Calculated properties

crystal & space group & case & functional & remark & result \\
\hline
K3NaAg8S6 & Cm & - & PET-OMAD-S (machine-learned potential) & - & transverse speed of sound in a polycrystal 1.364 km/s; elastic Debye temperature 164.7 K \\
Li2RhGa & F-43m & (110) surface, 6.3 Å film & DFT-PBEsol & - & mean distance to the nearest neighbour 2.501 Å; distance between the film's outermost nuclei 5.252 Å; shortest distance between two atoms 2.416 Å \\
tetragonal rutile VO$_{2}$(001) & - & 4.2 Å thick film & DFT-PBEsol & - & density of states within about 0.2 eV of the Fermi level 0.362 states/eV per atom; spin polarisation near the Fermi level 97.61 %; largest spin moment on one atom 0.760 μB \\
lautite (CuAsS) & Pnma & (010) surface, 3.8 Å film & DFT-r2SCAN & - & work function 5.14 eV \\
Y3Sc4GaN8 & Pmmm & - & DFT-PBEsol & - & lattice constant a 3.264 Å; lattice constant b 6.493 Å; lattice constant c 9.225 Å \\
CsK2TeH & P4/mmm & - & PBE+D3(BJ) & doubtful: the cell and its end members may not have kept one structure & energy of mixing from K3TeH and Cs3TeH in the Pm-3m structure 44.38 meV/atom \\
Zr$_{2}$GeSi$_{3}$O$_{12}$ & P2 & - & rVV10 & doubtful: it includes the strain energy of another functional's geometry & energy of mixing from GeSiO4 and ZrSiO4 in the P2 structure -34.40 meV/atom \\
AlVC$_{2}$ & P6$_{3}$mc & - & DFT-PBEsol & - & lattice constant a 3.289 Å; lattice constant c 9.819 Å; density 3.680 g/cm³; mean distance to the nearest neighbour 1.900 Å; shortest distance between two atoms 1.833 Å \\
Cr3Si-type Mo$_{3}$Si & - & neutral O at an interstitial site, 32-atom cell, Mo-rich growth conditions & MS2 & doubtful: it includes the strain energy of another functional's geometry & formation energy 1.26 eV \\
HfWN2 & P-6m2 & neutral W-on-Hf antisite, 36-atom cell, from the pure elements & DFT-r2SCAN & - & formation energy 3.07 eV \\
La$_{2}$AlGaO$_{6}$ & R$\bar{3}$ & - & DFT-PBEsol & - & volume 11.2 Å³/atom \\
C15 ZrMo2 & Fd-3m & - & rSCAN & - & density of states within about 0.4 eV of the Fermi level 0.570 states/eV per atom \\